Simulation summary

| Crystal | Symmetry | Case | Theory | Remark | Result |
|---|---|---|---|---|---|
| HfZrCoAs | P21/m | (001) surface, 14.0 Å film | PET-OMat-S (machine-learned potential) | - | surface energy per unit area 1.43 J/m^2 |
| TiCl2 | C2/m | two-dimensional structure, layer number N = 1 | HSEsol | - | theoretical Eg (direct) 1.081 eV |
| cubic double perovskite Sr2AlNbO6 | - | substitutional Co impurity at the Nb site (CoNb), substitution level 1/4 | r²SCAN+rVV10 | - | net magnetic moment of the simulation cell (spin only) 2 μB; max. atomic spin moment ms 1.342 μB |
| Mg2RuH6 (111) | Fm-3m | film 7.6 angstroms in thickness | BLYP | - | E_vac − E_CBM 1.84 eV |
| RuFeIrSi | F-43m | (110) surface, 4.2 Å film | HSE06 | - | N(E) within ~0.2 eV of EF 0.343 states/eV per atom; spin polarisation of the electronic states near the Fermi level -1.11 %; max. atomic spin moment ms 3.618 μB |
| TbAu2Si2 (100) | I4/mmm | film 6.4 angstroms in thickness | HSE06 | - | N(E) within ~0.2 eV of EF 0.360 states/eV per atom; spin polarisation of the electronic states near the Fermi level -5.18 %; max. atomic spin moment ms 6.153 μB |
| Mg3Ir2RhGa3 (10-10) | P-62m | film 12.6 angstroms in thickness | PET-OMAD-S (machine-learned potential) | - | surface energy per unit area 1.61 J/m^2 |
| rock salt NpAs (001) | - | film 5.7 angstroms in thickness | LDA | doubtful: it includes the strain energy of another functional's geometry | surface energy per unit area 1.17 J/m^2 |